{"formula": "Cu5 Ni1", "sg": "P-3m1, #164", "case": "(11-20)-oriented surface, 3.8 Å thick layer", "xc": "r2SCAN+rVV10", "net magnetic moment μ [μ_B/atom]": 0.1}
{"formula": "Ce1 Cu2 In1", "sg": "Fm-3m, #225", "case": "neutral copper antisite on the cerium site, 32-atom simulation cell, with respect to the elemental phases", "xc": "GGA-PBEsol", "defect formation energy [eV]": 1.9}
{"formula": "LaIr2SnSb", "sg": "P4/nmm", "case": "(100) surface, 4.4 Å film", "xc": "r²SCAN", "work function φ [eV]": 3.8}
{"formula": "Al2 As1 In2 Sb3", "sg": "P3m1, #156", "case": "(11-20)-oriented surface, 11.0 Å thick layer", "xc": "HSE", "IP [eV]": 5.2}
{"formula": "Al2 Mo1 Ni9", "sg": "P4/mmm, #123", "xc": "HSE03", "density of states N(E) averaged over approximately E_F ± 0.4 eV [states/eV per atom]": 0.401}
{"formula": "S2 Ta1", "sg": "Cm, #8", "xc": "r2SCAN+D3(BJ)", "density of states N(E) averaged over approximately E_F ± 0.4 eV [states/eV per atom]": 0.498}
{"formula": "L12 FePd3", "sg": "Pm-3m", "case": "As substituting for Fe, 1 in 8", "xc": "r²SCAN", "density of states N(E) averaged over approximately E_F ± 0.4 eV [states/eV per atom]": 0.721, "spin polarization ratio near the Fermi energy [%]": -42.07, "total spin magnetic moment of the cell [μB]": 31.44, "maximum spin magnetic moment on a single atom [μB]": 3.608}
{"formula": "O9 Pb3 Sc4", "sg": "R-3m, #166", "xc": "GGA-PBEsol", "formation energy [eV/atom]": -2.6}
{"formula": "LiIO3", "sg": "P3", "case": "neutral I vacancy, 30-atom cell", "xc": "PBEsol+D3(BJ)", "total spin magnetic moment of the cell [μB]": 1, "maximum spin magnetic moment on a single atom [μB]": 0.061}
{"formula": "Fe5Co", "sg": "P-3m1", "xc": "GGA-PBEsol", "formation energy [eV/atom]": 0.0}
{"formula": "Ge3 Ru4 Si3", "sg": "C222, #21", "xc": "PET-MAD-S 1.6 (machine-learned potential)", "highest Γ-point phonon frequency of the simulation cell [cm^-1]": 423.7, "enthalpy of mixing ΔH_mix from the P-4c2 end members Ru2Ge3 and Ru2Si3 [meV/atom]": 27.08}
{"formula": "Ge2 Se1 Te1", "sg": "R3m, #160", "case": "(11-20)-oriented surface, 6.1 Å thick layer", "xc": "vdW-DF3-opt2", "electron affinity χ [eV]": 4.5}